Computed values

Cs2AgGaCl6 (P-3m1), +2.4% uniaxial strain along [0001], other dimensions held by PBE (remark: doubtful) -> hole mass (harmonic mean over directions) 4.517 m_e
K4ZnP2 (C222_1), ε_biax = +4.5% in the (001) plane, all other strains zero by RPBE (remark: doubtful) -> hole mass (harmonic mean over directions) 1.511 m_e
2H β-GaSe, (0001) in-plane biaxial strain of -2.4% by PBE+D3(BJ) -> hole mass (harmonic mean over directions) 0.280 m_e, energy relative to the unstrained cell 11.07 meV/atom, mean in-plane stress, positive in tension -2.965 GPa; vs observed: unstrained GaSe (hexagonal, P63/mmc): hole mass 0.8 m_e (in the basal plane)
Ba2LiScO4 (P4/mmm), (001) in-plane biaxial strain of +1% by RPBE -> hole mass (harmonic mean over directions) 0.996 m_e